When F atom elimination from SiF₃(NH₂) upon gas-phase electron capture to leave the SiF₂(NH₂)⁻ anion is calculated with r2SCAN-D4//ωB97X-D3(BJ) (remark: not checked against measurements), the thermodynamic energy threshold E_thr at 0 K is 5.38 eV.
When the gas-phase dissociative ionization e⁻ + RhF(CO)2 → Rh(CO)2 + F⁺ + 2 e⁻ is calculated with r2SCAN-D4//ωB97X-D3(BJ) (remark: not checked against measurements), the thermodynamic energy threshold E_thr at 0 K is 22.10 eV.
We ran ωB97M-V//ωB97X-D3(BJ) on the gas-phase ion-pair formation e⁻ + Hf(OMe)4(NCMe) → Hf(OMe)4⁻ + MeCN⁺ + e⁻ (NCMe: acetonitrile) (remark: not checked against measurements) and found that its thermodynamic energy threshold E_thr at 0 K is 12.94 eV.
When SiF₂I⁺ formation from gas-phase SiF₂I₂ (e⁻ + SiF₂I₂ → SiF₂I⁺ + I + 2e⁻) is calculated with r2SCAN-D4//ωB97X-D3(BJ) (remark: not checked against measurements), the thermodynamic energy threshold E_thr at 0 K is 11.34 eV.
We ran r2SCAN-D4//ωB97X-D3(BJ) on the gas-phase dissociative electron attachment e⁻ + SeOF3 → SeF3⁻ + O (remark: not checked against measurements) and found that its thermodynamic energy threshold E_thr at 0 K is -0.05 eV.
When the gas-phase dissociative ionization e⁻ + InBr3(SMe2) → InBr3⁺ + Me2S + 2 e⁻ is calculated with B2GP-PLYP-D3(BJ)//ωB97X-D3(BJ) (remark: not checked against measurements), the thermodynamic energy threshold E_thr at 0 K is 11.32 eV.
We ran ωB97M-V//ωB97X-D3(BJ) on GeF₂(NH₂)⁺ formation from gas-phase GeF₃(NH₂) (e⁻ + GeF₃(NH₂) → GeF₂(NH₂)⁺ + F + 2e⁻) (remark: not checked against measurements) and found that its thermodynamic energy threshold E_thr at 0 K is 13.80 eV.
We ran r2SCAN-D4//ωB97X-D3(BJ) on the electron-induced heterolytic cleavage HfFCl₃ → HfCl₃⁺ + F⁻ in the gas phase (remark: not checked against measurements) and found that its thermodynamic energy threshold E_thr at 0 K is 11.35 eV.
When the gas-phase dissociative ionization e⁻ + Hf(OMe)4(OH2) → Hf(OMe)4⁺ + H2O + 2 e⁻ is calculated with r2SCAN-D4//ωB97X-D3(BJ) (remark: not checked against measurements), the thermodynamic energy threshold E_thr at 0 K is 9.20 eV.
When the gas-phase dissociative ionization e⁻ + SiCl3(acac) → SiCl2(acac) + Cl⁺ + 2 e⁻ (acac: acetylacetonato) is calculated with ωB97M-V//ωB97X-D3(BJ) (remark: not checked against measurements), the thermodynamic energy threshold E_thr at 0 K is 15.92 eV.
When the electron-induced heterolytic cleavage CuHCl → CuCl⁺ + H⁻ in the gas phase is calculated with PBE0-D3(BJ)//ωB97X-D3(BJ) (remark: not checked against measurements), the thermodynamic energy threshold E_thr at 0 K is 10.84 eV.
When the gas-phase ion-pair formation e⁻ + FeI2(CO)4 → FeI2(CO)3⁻ + CO⁺ + e⁻ is calculated with PBE0-D3(BJ)//ωB97X-D3(BJ) (remark: not checked against measurements), the thermodynamic energy threshold E_thr at 0 K is 11.80 eV.
When GeCl₂(NSi₂H₆)⁺ formation from gas-phase GeCl₃(NSi₂H₆) (e⁻ + GeCl₃(NSi₂H₆) → GeCl₂(NSi₂H₆)⁺ + Cl + 2e⁻) is calculated with ωB97M-V//ωB97X-D3(BJ) (remark: not checked against measurements), the thermodynamic energy threshold E_thr at 0 K is 11.44 eV.
When the Sn(NH₂)⁺ + NH₂⁻ channel in the electron-impact ion-pair dissociation of gas-phase Sn(NH₂)₂ is calculated with PBE0-D3(BJ)//ωB97X-D3(BJ) (remark: not checked against measurements), the thermodynamic energy threshold E_thr at 0 K is 9.21 eV.
When the gas-phase dissociative ionization e⁻ + CF3CF2CHF2 → CF3CF2CHF⁺ + F + 2 e⁻ (parent molecule: 1,1,1,2,2,3,3-heptafluoropropane) is calculated with B2GP-PLYP-D3(BJ)//ωB97X-D3(BJ) (remark: this method's mean absolute error is over its lab check's limit), the thermodynamic energy threshold E_thr at 0 K is 14.46 eV.
When the gas-phase dissociative ionization e⁻ + Ir(hfac)(CO)2 → Ir(hfac)(CO) + CO⁺ + 2 e⁻ (hfac: hexafluoroacetylacetonato) is calculated with PBE0-D3(BJ)//ωB97X-D3(BJ) (remark: not checked against measurements), the thermodynamic energy threshold E_thr at 0 K is 17.10 eV.